DFT results

orthorhombic Ru6Al5Ge (Cmmm, no. 65); r2SCAN+rVV10; ρ_calc: 8.55 g/cm³; formation energy with respect to competing phases: -8 meV per atom; cohesive energy E_c: 5.90 eV/atom; D(E_F): 0.69 per eV per atom
monoclinic Sr4TmO(BO3)3 (Cm, no. 8); hybrid DFT (HSE06) (remark: 4f levels left out); calculated smallest direct band-gap energy E_g,dir: 5.90 eV
tetragonal Sc3MgAg4 (P4/mmm, no. 123), (110) slab; DFT (r2SCAN); work function φ: 3.75 eV
Hf7Mo(P2O7)8 (P1); hybrid DFT (HSE06); calculated bandgap: 2.16 eV
orthorhombic RbSbClF3 (Pbca, no. 61); DFT (r2SCAN); self-trapped hole level depth: 2.89 eV; self-trapping energy of the hole polaron: 1.24 eV
NaTl-type LiZn (Fd-3m, no. 227), (100) slab; DFT (PBEsol); γ_surf: 0.96 J/m2
monoclinic Ag2Al2TeSe3 (C2, no. 5); HSEsol; atomic volume: 25.4 Å^3/atom
monoclinic Mn2VSbO6 (P2_1/c, no. 14); r2SCAN+U; largest atom-resolved magnetic moment: 4.20 Bohr magnetons; saturation magnetization: 0.00 T; energy gain of the FM state over the most stable alternative spin configuration: -22 meV per magnetic atom
triclinic TiSn15H64 (P1, no. 1); hybrid DFT (HSE06); calculated smallest direct band-gap energy E_g,dir: 3.02 eV; calculated electronic band gap E_g with SOC included: 3.00 eV
hexagonal La10Pb3Sb3 (P-62m, no. 189); r2SCAN+rVV10; calculated bandgap: 0.00 eV
tetragonal Al2SnSe (I-42d, no. 122); HISS; band gap calculated with HISS: 1.87 eV; calculated difference between the lowest direct and fundamental band gaps (E_dir − E_g) in HISS: 0.09 eV
orthorhombic ordered Ge0.5Si0.5S2 (I222, no. 23); hybrid DFT (HSE06); formation energy per atom: -0.57 eV/atom
tetragonal Ba7SrTi8O24 (I4mm, no. 107); an optimally tuned hybrid (PBE-based); tuned short-range exact-exchange mixing parameter: 21.4 %; spread of the WF selected for tuning: 1.55 Å²
cubic Si53As (F-43m, no. 216); hybrid DFT (HSE06); calculated bandgap: 0.00 eV
Cu3Au-type MnPt3; DFT (r2SCAN); compression modulus: 228 GPa
SrSb2O4 (C2/m), carriers: electrons; HSE06 with spin-orbit coupling where it matters, over all directions; electron band mass: 1.17 m_0